Simulation summary

Formula & Space group & Method & Result \\
\hline
hexagonal Pa$_{3}$C$_{2}$As & P6$_{3}$/mmc & r²SCAN & average surface energy γ$_{avg}$ of the Wulff particle 1.64 J m⁻²; surface area fraction of the dominant form on the equilibrium crystal shape 44 %; flatness of the equilibrium crystal habit 1; elongation of the equilibrium crystal shape 1.08; equilibrium crystal shape (ECS) sphericity Ψ 0.96; formation energy of a 5 nm nanoparticle -0.487 eV atom⁻¹ \\
hexagonal CsNi$_{27}$Ge$_{9}$Te$_{18}$ & P$\bar{6}$m2 & r2SCAN+rVV10 & average surface energy γ$_{avg}$ of the Wulff particle 0.22 J m⁻²; surface area fraction of the dominant form on the equilibrium crystal shape 75 %; flatness of the equilibrium crystal habit 7.3; elongation of the equilibrium crystal shape 1; equilibrium crystal shape (ECS) sphericity Ψ 0.53; formation energy of a 5 nm nanoparticle -0.170 eV atom⁻¹ \\
monoclinic TlNbV$_{2}$O$_{8}$ & P2$_{1}$/m & r²SCAN & average surface energy γ$_{avg}$ of the Wulff particle 0.18 J m⁻²; surface area fraction of the dominant form on the equilibrium crystal shape 64 %; flatness of the equilibrium crystal habit 3.9; elongation of the equilibrium crystal shape 1.02; formation energy of a 5 nm nanoparticle -2.400 eV atom⁻¹ \\
orthorhombic Sc$_{2}$Se$_{3}$ & Fddd & r²SCAN & average surface energy γ$_{avg}$ of the Wulff particle 0.48 J m⁻²; surface area fraction of the dominant form on the equilibrium crystal shape 50 %; flatness of the equilibrium crystal habit 1.15; elongation of the equilibrium crystal shape 1.07; equilibrium crystal shape (ECS) sphericity Ψ 0.83; formation energy of a 5 nm nanoparticle -1.866 eV atom⁻¹ \\